Simulation summary

Compound; Symmetry; Functional; Volume per atom [A^3/atom]
Ba2La4Al3Ti2WO18; P1; HSE; 11.9
Cu5RuO4; P2_1/m; r²SCAN; 11.7
Si3B4; P-1; r²SCAN; 13.0
RuTcO4; P-42_1m; SCAN; 10.7